Simulation summary

## gaseous MoCl5(OH), name: pentachloro(hydroxo)molybdenum
ωB97X-D3(BJ) results
shortest center-to-ligand Mo-Cl distance: 2.258 Å
maximum centre-to-ligand Mo–Cl distance: 2.353 Å
d(Mo–O): 1.820 Å
smallest ∠(Cl–Mo–Cl): 82 degrees
∠(Cl–Mo–Cl)_max: 176 degrees
smallest Cl–Mo–O bond angle: 79 degrees

## gaseous MoCl5, name: molybdenum pentachloride
ωB97X-D3(BJ) results
shortest center-to-ligand Mo-Cl distance: 2.187 Å
maximum centre-to-ligand Mo–Cl distance: 2.279 Å
smallest ∠(Cl–Mo–Cl): 88 degrees
∠(Cl–Mo–Cl)_max: 170 degrees